Computed values

Q: What does PBEsol on HSE06 geometries give for substitutional osmium on the aluminum site in wurtzite aluminum nitride (P63mc) (charge -2, spin 3/2, about C3v symmetry, nucleus: Al with 4 N at 1.87 to 1.90 Å, 5.22 Å from the atom with the most spin, mean of 6 alike) (remark: the isotropic part lacks core polarization)?
A: The isotropic component of the aluminum-27 hyperfine interaction is 3.81 MHz and the ²⁷Al anisotropic hyperfine constant b (A∥ = a + 2b) is 0.29 MHz.